With r2SCAN meta-GGA, we obtain for rhombohedral ScMgB [#166] a volume of 16.7 Å³/atom.
With r2SCAN+rVV10, we obtain for monoclinic Y₆Ge₂SbTe₃ [#12] a mean Bader charge on yttrium atoms of 1.73 e, a mean Bader charge on germanium atoms of -2.15 e, a mean Bader charge on antimony atoms of -1.80 e and a mean Bader charge on tellurium atoms of -1.43 e.
Calculations on orthorhombic MgSn [#59] with r2SCAN meta-GGA yield a L* value of 89, a colour parameter a* of -2, a CIE 1976 b* coordinate of -2 and a chroma (C*_ab) of 2.
With r2SCAN+rVV10, we obtain for CsErSiS4 [P212121] an electron effective mass along b of 0.81 m_0 and an electron m* (∥ a) of 1.3 m_0.
With r2SCAN meta-GGA, we obtain for orthorhombic LaPdAl₂ [#63] a G of 38.0 GPa, a Young's modulus of 98.4 GPa, a Poisson ratio of 0.30, a ρ of 5.78 g/cm³, an incompressibility K of 78.8 GPa and an elastic anisotropy index Aᵁ of 0.75.
Calculations on La2WO6 [P2/c] with r2SCAN shifted to the HSE06 gap yield an E_onset (direct absorption, α = 1/μm) of 4.81 eV, a theoretical offset of the absorption onset above the band gap of 0.09 eV, an E_onset (direct absorption, α = 10/μm) of 5.01 eV, a 589 nm absorption coefficient due to k-conserving transitions of 0.00 per μm and an ideal solar cell efficiency η (thickness L = 0.5 μm, direct absorption) of 0.0 %.
With r2SCAN meta-GGA, we obtain for orthorhombic Sr₂Pd₂ZnAl [#72] an electronic density of states at the Fermi level N(E_F) of 0.51 per eV per atom.
With r2SCAN+rVV10, we obtain for orthorhombic K₂Cu₂VTe₄ [#21] a V magnetic moment of 1.43 μ_B and a Te magnetic moment of -0.06 μ_B.
With r2SCAN+rVV10, we obtain for orthorhombic Fr₂Pd₃Po₄ [#69] an E_f of -0.55 eV atom⁻¹.
Calculations on orthorhombic ordered KI₀.₅Br₀.₅ [#59] with r2SCAN+rVV10 yield an n-type DOS effective mass of 0.36 m_0, an effective density of states at the conduction band edge at 300 K of 5.5e+18 cm^-3, an energy separation to the next conduction band of 0.90 eV, an effective mass (holes) of 2.0 m_0, a density of states effective mass of holes of 2.8 m_0 and an effective valence band density of states (300 K) of 1.2e+20 cm^-3.
With r2SCAN meta-GGA, we obtain for tetragonal RuRhSn₄ [#140] a NN Ru–Sn separation of 2.77 Å and a NN Rh–Sn separation of 2.83 Å.
With r2SCAN+rVV10, we obtain for C6H6CrN4S2 [P212121] an electron m* (∥ a) of 1.2 m_0 and an electron effective mass along b of 1.3 m_0.
With r2SCAN meta-GGA, we obtain for monoclinic BiCu₆S₆ [#8] a n(Bi 6s) per atom summed over filled states of 1.9, an occupied Bi 6s band centre relative to E_F of -10.10 eV, a n(Bi 6p) per atom summed over filled states of 2.2, a n(Cu 3d) per atom summed over filled states of 9.6, an occupied Cu 3d band centre relative to E_F of -2.39 eV and a n(S 3p) per atom summed over filled states of 4.8.
With r2SCAN+rVV10, we obtain for rhombohedral MgIn₄SnSe₈ [#160] a L* value of 59, a colour parameter a* of -4, a CIE 1976 b* coordinate of -5 and a chroma (C*_ab) of 6.
Calculations on Ba(O2)5 [P4/mcc] with r2SCAN+rVV10 yield a ΔE_hull of 168 meV/atom, a crystal binding energy relative to isolated atoms of 3.27 eV atom⁻¹ and a ρ of 2.97 g/cm³.
Calculations on tetragonal CePaAsN₂ [#107] with r2SCAN meta-GGA yield a ΔE_hull of 1 meV/atom, a crystal binding energy relative to isolated atoms of 6.32 eV atom⁻¹, a ρ of 8.70 g/cm³ and a ΔE_f with SOC of -1.779 eV atom⁻¹.